DFT results

| formula | functional | remark | lowest hopping diffusion barrier [eV] |
|---|---|---|---|
| a single Ag adatom on monolayer 1T-ZrS2 | PBEsol | the same calculation in r2SCAN+rVV10 missed its lab check on barriers | 0.271 |